First-principles data

anisotropic Eliashberg theory in r2SCAN predicts that ThTc2Si2 in I4/mmm has an anisotropic Eliashberg T_c (r2SCAN) of 5.0 K. anisotropic Eliashberg theory in r2SCAN gives BaRh2H7 in Cmmm, #65 an anisotropic Eliashberg T_c (r2SCAN) of 2.2 K. anisotropic Eliashberg theory in r2SCAN predicts that CaTiPd2 in P4/mmm, #123 has an anisotropic Eliashberg T_c (r2SCAN) of 0.0 K. anisotropic Eliashberg theory in r2SCAN predicts that Ru2ZnB in Amm2, #38 has an anisotropic Eliashberg T_c (r2SCAN) of 0.0 K. anisotropic Eliashberg theory in r2SCAN predicts that PtZnGe in P4_2/mmc, #131 has an anisotropic Eliashberg T_c (r2SCAN) of 4.1 K. anisotropic Eliashberg theory in r2SCAN predicts that Pt4PbSb7 in R3, #146 has an anisotropic Eliashberg T_c (r2SCAN) of 0.0 K. anisotropic Eliashberg theory in r2SCAN gives Th2SnPo in R-3m an anisotropic Eliashberg T_c (r2SCAN) of 0.0 K. anisotropic Eliashberg theory in r2SCAN predicts that NaIr2Si2 in I4/mmm has an anisotropic Eliashberg T_c (r2SCAN) of 0.6 K. anisotropic Eliashberg theory in r2SCAN gives RaAu2 in P6/mmm an anisotropic Eliashberg T_c (r2SCAN) of 0.0 K. anisotropic Eliashberg theory in r2SCAN gives Hf3Zr3RuIn2 in P-62m, #189 an anisotropic Eliashberg T_c (r2SCAN) of 5.6 K. anisotropic Eliashberg theory in r2SCAN gives La10Dy2Al3Sn in Pm, #6 an anisotropic Eliashberg T_c (r2SCAN) of 7.9 K. anisotropic Eliashberg theory in r2SCAN gives LuYRh2 in Fm-3m, #225 an anisotropic Eliashberg T_c (r2SCAN) of 0.0 K. anisotropic Eliashberg theory in r2SCAN predicts that Tl3Sb in R-3c, #167 has an anisotropic Eliashberg T_c (r2SCAN) of 3.9 K. anisotropic Eliashberg theory in r2SCAN predicts that Y2SiS in I4_1/amd, #141 has an anisotropic Eliashberg T_c (r2SCAN) of 0.0 K. anisotropic Eliashberg theory in r2SCAN gives TiGeSi in Cmcm, #63 an anisotropic Eliashberg T_c (r2SCAN) of 0.0 K. anisotropic Eliashberg theory in r2SCAN predicts that Cs4Au7Sn2 in R-3m has an anisotropic Eliashberg T_c (r2SCAN) of 0.4 K. anisotropic Eliashberg theory in r2SCAN predicts that NaRe2O6 in Fm-3m, #225 has an anisotropic Eliashberg T_c (r2SCAN) of 0.0 K. anisotropic Eliashberg theory in r2SCAN gives LiSn2Se3 in Immm, #71 an anisotropic Eliashberg T_c (r2SCAN) of 11.1 K. anisotropic Eliashberg theory in r2SCAN gives L12 YAl3 in Pm-3m, #221 an anisotropic Eliashberg T_c (r2SCAN) of 0.0 K. anisotropic Eliashberg theory in r2SCAN gives La3Mg2In in P-3m1, #164 an anisotropic Eliashberg T_c (r2SCAN) of 2.1 K. anisotropic Eliashberg theory in r2SCAN predicts that ThRu2B2 in Fddd, #70 has an anisotropic Eliashberg T_c (r2SCAN) of 0.0 K. anisotropic Eliashberg theory in r2SCAN predicts that Zr3TcOs2 in Immm, #71 has an anisotropic Eliashberg T_c (r2SCAN) of 0.0 K. anisotropic Eliashberg theory in r2SCAN gives Y4GaAlSi6 in P-6m2, #187 an anisotropic Eliashberg T_c (r2SCAN) of 7.8 K. anisotropic Eliashberg theory in r2SCAN predicts that RaAcPt2 in P2_1/m, #11 has an anisotropic Eliashberg T_c (r2SCAN) of 0.0 K. anisotropic Eliashberg theory in r2SCAN predicts that CaPt3As in I4mm has an anisotropic Eliashberg T_c (r2SCAN) of 0.8 K. anisotropic Eliashberg theory in r2SCAN gives LaAl2Ge2 in P-3m1, #164 an anisotropic Eliashberg T_c (r2SCAN) of 0.2 K. anisotropic Eliashberg theory in r2SCAN gives LaGeH in Cmcm an anisotropic Eliashberg T_c (r2SCAN) of 0.0 K. anisotropic Eliashberg theory in r2SCAN predicts that TiNb10Cu in P4mm, #99 has an anisotropic Eliashberg T_c (r2SCAN) of 16.2 K. anisotropic Eliashberg theory in r2SCAN gives antiperovskite La3AlN in Pm-3m, #221 an anisotropic Eliashberg T_c (r2SCAN) of 0.2 K. anisotropic Eliashberg theory in r2SCAN gives Mo2CuBe3 in R-3m, #166 an anisotropic Eliashberg T_c (r2SCAN) of 0.7 K. anisotropic Eliashberg theory in r2SCAN gives Li2PdGe in F-43m, #216 an anisotropic Eliashberg T_c (r2SCAN) of 1.1 K. anisotropic Eliashberg theory in r2SCAN predicts that Li7Tl in Fm-3m has an anisotropic Eliashberg T_c (r2SCAN) of 0.8 K.